Simulation summary

Calculations on tetrakis(dimethylamido)hafnium adsorbed on a full inhibitor layer of 2,2,6,6-tetramethyl-3,5-heptanedione (enol) (bound by Hthd + OH* → C11H19O2* + H2O; 1.4 per nm²), less one molecule per cell, on OH-terminated amorphous SiO2 (4.1 OH nm⁻²) (1.45 nm² periodic slab model) with HSE06-D3(BJ)//r²SCAN+rVV10 (remark: not checked against measurements; one patch of a glass that a learned potential made; the slab has a lower form) yield an adsorption energy for molecular (undissociated) adsorption, negative if favorable of -1.16 eV. With optB88-vdW//r²SCAN+rVV10, we obtain for bis(2,4-dimethylpentadienyl)ruthenium adsorbed on a full inhibitor layer of bis(dimethylamino)dimethylsilane (bound by SiMe2(NMe2)2 → SiC6H17N2* + ½ H2; 1.9 per nm²) on clean Ru(0001) surface (1.57 nm² periodic slab model) (remark: not checked against measurements) an adsorption energy for molecular (undissociated) adsorption, negative if favorable of -0.94 eV. Calculations on tetrakis(dimethylamido)hafnium adsorbed on a full inhibitor layer of butylamine (bound by BuNH2 → C4H10N* + ½ H2; 6.1 per nm²), less one molecule per cell, on clean W(110) surface (1.48 nm² periodic slab model) with rev-vdW-DF2//r²SCAN+rVV10 (remark: not checked against measurements) yield an adsorption energy for molecular (undissociated) adsorption, negative if favorable of -0.52 eV. With ωB97M-V//r²SCAN+rVV10, we obtain for H2 adsorbed on a full inhibitor layer of benzenethiol (bound by PhSH + NH2* → C6H5S* + NH3; 3.4 per nm²) on amorphous Si3N4 with 4.3×10¹⁴ cm⁻² NH2 and 4.3×10¹⁴ cm⁻² NH (1.16 nm² periodic slab model) (remark: r2SCAN+rVV10 missed its lab check on layers' densities and losses; one patch of a glass that a learned potential made; the slab has a lower form) an adsorption energy for molecular (undissociated) adsorption, negative if favorable of -0.09 eV.